Computed values

formula & symmetry & system & method & remark & result \\
\hline
bixbyite indium oxide & Ia$\bar{3}$, #206 & Mg$_{\mathrm{In}}$–Mg$_{\mathrm{In}}$, minimum-energy configuration at every charge state & r2SCAN & the pair may not be bound; not checked against measurements & relaxation volume at charge -2, Fermi level at the top of the valence band -7.2 Å³; Ω$_{rel}$ for q = -2 with E$_F$ at the conduction-band minimum -18.0 Å³; minimum dE_f/dε over defect orientations for biaxial tensile strain in the (001) plane, q = -2, E$_F$ at the VBM 74 meV/%; maximum dE_f/dε over defect orientations for biaxial tensile strain in the (001) plane, q = -2, E$_F$ at the VBM 78 meV/%; strain sensitivity of the defect formation energy under [110] uniaxial tensile stress, signed minimum over orientations (q = -2, Fermi level at VBM) 20 meV/%; max. dE_f/dε over orientations (uniaxial stress ∥ [110], tensile ε > 0, q = -2, E$_F$ = E$_{VBM}$) 32 meV/% \\
carbon (C) & Fd$\bar{3}$m, #227 & C_i at the interstitial-type Frank partial, Burgers vector 1/3⟨111⟩, line along ⟨110⟩, fault plane (111), core structure: 5/7 ring, with every atom fourfold, one defect per 10.1 Å of line & r2SCAN & - & bulk defect relaxation volume (q = 0) 10.9 Å³ \\
wurtzite ZnO & P63mc & Ag on Zn's site next to Li on Zn's site, in its lowest form at each charge & HSE06 & not checked against measurements & relaxation volume at charge -1, Fermi level at the top of the valence band 2.7 Å³; Ω$_{rel}$ for q = -1 with E$_F$ at the conduction-band minimum 0.2 Å³; dΔE_f/dε for (001) in-plane biaxial strain (positive in tension), q = -1, ε$_F$ = 0 at the VBM -6 meV/%; strain sensitivity of the defect formation energy under [100] uniaxial tensile stress, signed minimum over orientations (q = -1, Fermi level at VBM) -5 meV/%; max. dE_f/dε over orientations (uniaxial stress ∥ [100], tensile ε > 0, q = -1, E$_F$ = E$_{VBM}$) 0 meV/% \\
gallium nitride (GaN) & - & Sn$_{\mathrm{Ga}}$–N$_{\mathrm{i}}$, minimum-energy configuration at every charge state & DD-r²SCAN & the pair may not be bound; not checked against measurements & relaxation volume at charge +1, Fermi level at the top of the valence band 18.5 Å³; Ω$_{rel}$ for q = +1 with E$_F$ at the conduction-band minimum 24.5 Å³; dΔE_f/dε for (001) in-plane biaxial strain (positive in tension), q = +1, ε$_F$ = 0 at the VBM -450 meV/%; strain sensitivity of the defect formation energy under [100] uniaxial tensile stress, signed minimum over orientations (q = +1, Fermi level at VBM) -211 meV/%; max. dE_f/dε over orientations (uniaxial stress ∥ [100], tensile ε > 0, q = +1, E$_F$ = E$_{VBM}$) -77 meV/% \\
sinoite (disilicon dinitride oxide) & - & Al$_{\mathrm{Si}}$–O$_{\mathrm{N}}$, minimum-energy configuration at every charge state & HSEsol & not checked against measurements & relaxation volume at charge +1, Fermi level at the top of the valence band 0.9 Å³; Ω$_{rel}$ for q = +1 with E$_F$ at the conduction-band minimum 10.3 Å³ \\
monoclinic ZrO2 & P21/c & Al on Zr's site next to Cl on O's site, in its lowest form at each charge & HSEsol & not checked against measurements & relaxation volume at charge -1, Fermi level at the top of the valence band 8.0 Å³; Ω$_{rel}$ for q = -1 with E$_F$ at the conduction-band minimum 6.9 Å³ \\
4H-silicon carbide & P6$_3$mc, #186 & complex of vanadium at the Si position and the C self-interstitial, minimum-energy configuration at every charge state & HSE06 & not checked against measurements & Ω$_{rel}$ at q = 0 13.6 Å³; strain derivative of the formation energy in charge state 0 under tensile biaxial strain in the (001) plane -486 meV/%; lowest slope of formation energy vs. tensile strain among defect orientations, uniaxial stress along [100], charge 0 -247 meV/%; strain derivative of the defect formation energy for uniaxial stress along [100] (tensile strain positive), charge state 0, maximum over defect orientations -82 meV/% \\
gallium arsenide (GaAs) & - & V$_{\mathrm{Ga}}$–H$_{\mathrm{i}}$, minimum-energy configuration at every charge state & HSE06 & - & relaxation volume at charge -2, Fermi level at the top of the valence band -7.8 Å³; Ω$_{rel}$ for q = -2 with E$_F$ at the conduction-band minimum -45.6 Å³; dΔE_f/dε for (001) in-plane biaxial strain (positive in tension), q = -2, ε$_F$ = 0 at the VBM 40 meV/%; strain sensitivity of the defect formation energy under [110] uniaxial tensile stress, signed minimum over orientations (q = -2, Fermi level at VBM) 14 meV/%; max. dE_f/dε over orientations (uniaxial stress ∥ [110], tensile ε > 0, q = -2, E$_F$ = E$_{VBM}$) 26 meV/% \\
ordered Hf$_{0.5}$Zr$_{0.5}$O$_2$ & Pc, #7 & Ta$_{\mathrm{Hf}}$–Y$_{\mathrm{Hf}}$, alloy with ordered site occupancies, energetically preferred defect structure taken separately for each charge & HSE06 & not checked against measurements & Ω$_{rel}$ at q = 0 3.4 Å³; strain derivative of the formation energy in charge state 0 under tensile biaxial strain in the (001) plane -61 meV/%; slope of defect formation energy vs. axial tensile strain, uniaxial stress in the [100] direction, q = 0 -20 meV/% \\
Au & Fm-3m & interstitial C, in the lowest form on its migration path & RPBE & the same calculation in PBEsol missed its lab check & trace of the relaxation volume tensor 14.8 Å³ \\
alpha-Al2O3 & R-3c & C on O's site next to Ga on Al's site, in its lowest form at each charge & HSE06 & not checked against measurements & relaxation volume at charge -2, Fermi level at the top of the valence band 14.9 Å³; Ω$_{rel}$ for q = -2 with E$_F$ at the conduction-band minimum -1.5 Å³; dΔE_f/dε for (001) in-plane biaxial strain (positive in tension), q = -2, ε$_F$ = 0 at the VBM -538 meV/%; strain sensitivity of the defect formation energy under [100] uniaxial tensile stress, signed minimum over orientations (q = -2, Fermi level at VBM) -206 meV/%; max. dE_f/dε over orientations (uniaxial stress ∥ [100], tensile ε > 0, q = -2, E$_F$ = E$_{VBM}$) -169 meV/% \\
tungsten mononitride (WN) & Pm$\bar{3}$m, #221 & S$_{\mathrm{i}}$ migration, resting state: S_N + kicked-out N, values at the highest TS for 3D diffusion, S coordination: 5 N + 4 W, off-lattice host N & r2SCAN & rough, from a coarse k-mesh & trace of the relaxation volume tensor 12.8 Å³ \\